DFT results

1. Sr3Ga2TiO8 (space group No. 6): r2SCAN formation energy per atom -2.9 eV/atom
2. LuZnF5 (space group No. 8): r2SCAN formation energy per atom -3.5 eV/atom
3. Re4Tc (space group No. 166): r2SCAN formation energy per atom 0.0 eV/atom
4. NaHgF3 (space group No. 161): r2SCAN formation energy per atom -2.1 eV/atom
5. rubidium azide (space group No. 63): r²SCAN+rVV10 formation energy per atom -0.2 eV/atom [measured: RbN3 (I4/mcm): formation enthalpy -0.29 kJ/mol]
6. CaGeSiO5 (space group No. 15): HSE06 formation energy per atom -2.6 eV/atom
7. ThBeSi3 (space group No. 107): r2SCAN formation energy per atom -0.2 eV/atom
8. 4H-gallium monoselenide: r²SCAN+rVV10 formation energy per atom -0.7 eV/atom [measured: GaSe (phase not stated): formation enthalpy -161.2 kJ/mol]
9. YCuAsI (space group P-3m1): HSE06 formation energy per atom -1.2 eV/atom
10. half-Heusler LiCdP: r2SCAN formation energy per atom -0.6 eV/atom
11. lithium aluminum tetrafluoride (space group No. 14): PBEsol formation energy per atom -3.4 eV/atom
12. antimony selenide iodide (space group No. 12): r²SCAN+rVV10 formation energy per atom -0.3 eV/atom [measured: SbSeI (Pnma): formation enthalpy -22.3 kcal/mol (vapour pressure measurement)]
13. Na2AgVSe4 (space group No. 121), no spin: r²SCAN+rVV10 formation energy per atom -0.8 eV/atom
14. Y3Rh2Si3 (space group No. 63): r²SCAN+rVV10 formation energy per atom -1.1 eV/atom
15. LiBe2P2 (space group No. 164): r2SCAN formation energy per atom -0.4 eV/atom
16. NiZnAl2 (space group No. 123): r2SCAN formation energy per atom -0.3 eV/atom
17. RbCuO (space group No. 139): r²SCAN+rVV10 formation energy per atom -1.1 eV/atom
18. Li4(BH4)I3 (space group No. 186): r2SCAN formation energy per atom -0.9 eV/atom
19. Rb2SrMgI6 (space group No. 36): r2SCAN formation energy per atom -1.6 eV/atom
20. BaI3Br (space group P21): r²SCAN+rVV10 formation energy per atom -1.3 eV/atom
21. NaAlSiS4 (space group No. 82): r2SCAN formation energy per atom -1.1 eV/atom
22. brannerite-type cadmium metavanadate (space group No. 12): r2SCAN formation energy per atom -2.3 eV/atom
23. LiNbPtCd (space group F-43m): PBE formation energy per atom -0.3 eV/atom
24. Ti2PbC MAX phase: r²SCAN+rVV10 formation energy per atom -0.7 eV/atom
25. BaCuGa3 (space group I4mm): r²SCAN+rVV10 formation energy per atom -0.4 eV/atom
26. LiPo (space group No. 187): r²SCAN+rVV10 formation energy per atom -0.6 eV/atom
27. CaRhGeH (space group No. 129): PBE formation energy per atom -0.7 eV/atom
28. ScZr2Sn (space group No. 123): r2SCAN formation energy per atom -0.4 eV/atom
29. SrCuGa (space group No. 187): r2SCAN formation energy per atom -0.3 eV/atom
30. KLaTe2 (space group No. 166): r²SCAN+rVV10 formation energy per atom -1.7 eV/atom
31. Zr3Zn (space group No. 139): r2SCAN formation energy per atom -0.1 eV/atom
32. Co2VSn (space group No. 225): r2SCAN formation energy per atom -0.1 eV/atom